According to HSE06-D3(BJ)//r2SCAN+rVV10, the reaction Si2H5* → SiH2* + SiH3* (decomposition of an adsorbed fragment; the group's SiH3 moves to a surface Ge atom that is three or more bonds from its site, and its Si atom bonds to a surface Ge atom that is two bonds from its site) at the two atoms of one dimer (Ge-Si2H5 and Ge-H) on otherwise clean Si(001)-2×1, with its top layer of Ge (2.36 nm² cell) (remark: r2SCAN+rVV10 missed its lab check on barriers; a lower path may exist; a state with two lone dangling bonds may have a lower, spin-polarized form) has a barrier height of 2.38 eV and an Ea,rev of 2.16 eV.
At the HSE06-D3(BJ)//r2SCAN+rVV10 level, the reaction Si-H* + Si2Cl6 → Si-Si(SiCl3)Cl2* + HCl (ligand exchange on a hydrogen-ended surface; SiCl3 = trichlorosilyl) on Si(111), with one H on each top Si atom (1.15 nm² cell) (remark: not checked against measurements) shows an Ea (from the adsorbed state) of 2.38 eV, a relative energy of the TS (separated reactants = 0) of 1.88 eV, a reverse activation barrier Ea,r with respect to the adsorbed products of 1.94 eV and an overall ΔE‡ including the desorption step (greatest rise from any state to any that follows it) of 2.38 eV.